Mo [#194] was studied in MACE-MPA-0 (machine-learned potential), where its wavenumber of the lowest-lying optical phonon at the Brillouin zone centre (negative if imaginary) equals -64.85 cm-1.

Ga<sub>2</sub>B<sub>3</sub>N<sub>4</sub>P [#44] (at the lattice parameters of Al<sub>2</sub>B<sub>3</sub>N<sub>4</sub>P) was studied in PBE, where its electron effective mass m* equals 0.44 m_e.

Within PBE, Cd<sub>2</sub>HgZn<sub>2</sub>S<sub>5</sub> [#8] (+0.5% uniaxial deformation along [010]) is found to have a maximum first-shell Zn–neighbour separation r<sub>max</sub> of 2.404 Å and an avg. transverse strain ε<sub>T</sub> of -0.159 %.

Within HSEsol, ordered Hf<sub>0.5</sub>Ti<sub>0.5</sub>O<sub>2</sub> [#7] is found to have a calculated minimum direct energy gap of 4.967 eV.

Within PBEsol, ordered Zr<sub>0.75</sub>Hf<sub>0.25</sub> [#221] is found to have a wavenumber of the lowest-lying optical phonon at the Brillouin zone centre (negative if imaginary) of 101.3 cm-1.

HfNbCN [#123] was studied in rev-vdW-DF2, where its volume per atom equals 11.5 A^3/atom.

NbRu<sub>3</sub>O<sub>8</sub> [#65] was studied in revPBE, where its DOS within ~0.4 eV of E<sub>F</sub> equals 0.597 states/eV per atom.

ordered VS<sub>1.5</sub>Se<sub>0.5</sub> [#187] was studied in LDA, where its calculated electronic band gap equals 0.00 eV.

Within optB86b-vdW, Co<sub>2</sub>CuSn [#216] (under 1.5 GPa) is found to have a magnetization M of 0.59 μB per atom.

MgAl<sub>2</sub>S<sub>2</sub>Se<sub>2</sub> [#5] was studied in PBEsol, where its volume per atom equals 23.3 A^3/atom.

HfTiNb<sub>2</sub>N<sub>4</sub> [#25] (biaxially strained by +1.5% in the (001) plane) was studied in AM05, where its DOS within ~0.2 eV of E<sub>F</sub> equals 0.429 states/eV per atom.

Within SevenNet-0 (machine-learned potential), MnCl<sub>2</sub> [#225] (remark: not the ground state; doubtful: it includes the strain energy of another functional's geometry) is found to have a total energy with respect to the R-3m structure of 326.4 meV atom⁻¹.